Computed values

HSE06 hybrid DFT run on monoclinic zirconia, Nb_Zr–O_i complex, charge -2, spin 1/2, about C1 symmetry, nucleus: Zr with 8 O at 2.08 to 2.52 Å, 3.39 Å from the atom with the most spin (remark: hardly checked against measurements for such a metal; the isotropic part is numerically unsure by about 3 MHz; the isotropic part lacks core polarization) finished: ⁹¹Zr Fermi contact term A_iso = -12.2 MHz
DD-PBE0 on HSE06 geometries run on HfZrO4 (Pc), Al on Zr's site next to interstitial H, polar orthorhombic phase, Hf and Zr in alternate (001) planes, charge +1, spin 1/2, about C1 symmetry, nucleus: Zr with 7 O at 2.04 to 2.25 Å, 2.04 Å from the atom with the most spin (remark: a lower, rearranged state exists; the isotropic part is numerically unsure by about 3 MHz; the isotropic part lacks core polarization) finished: ⁹¹Zr Fermi contact term A_iso = 13.2 MHz